First-principles data

In2Ga3P4Sb (space group R3m) | BEEF-vdW | cell volume per atom: 25.2 Å3/atom
SnSi4O9 (space group C2, no. 5) | r2SCAN0 | theoretical smallest valence-to-conduction band gap at the same k-point: 5.435 eV